rev-vdW-DF2 gives the band of the O-H stretch of hydrogen-bonded OH bonded to Si (one mode per cell) at the reacting site before the step O-Ru(C5H5)* + HCOOH → O-Ru(O2CH)* + CpH (earlier: RuCp2 binds at O-H and loses Cp as CpH) on SiO<sub>2</sub>(101) (α-cristobalite, 4.9 single silanols/nm²) (cell area 1.6 nm²) (remark: such values missed their lab check in r2SCAN+rVV10) a harmonic frequency of 3370 cm^-1.